formula & symmetry & case & method & calculated minimum direct band gap [eV] \\
\hline
Zn3HgSe2Te2 & Pmm2, No. 25 & uniaxial strain ε = +1% along [100] & PBE0@PBE & 1.948 \\